Calculated properties

KS (P63/mmc)
functional: DFT-PBEsol
remark: without LO-TO splitting
top optical phonon: 455 cm⁻¹

CdSn2I6 (C2/m), -1% uniaxial strain along [100]
functional: r²SCAN+rVV10
lowest optical phonon at the zone centre (negative if imaginary): 20.38 cm⁻¹

tetragonal MoRu2Co (P4/mmm, #123)
functional: DFT-HSE06
density of states within about 0.2 eV of the Fermi level: 0.532 states/eV per atom
mean Fermi velocity: 5.585 10⁵ m/s

ZnTe (P63mc)
functional: CHGNet 0.3.0+D3(BJ) (machine-learned potential)
lowest optical phonon at the zone centre (negative if imaginary): 14.76 cm⁻¹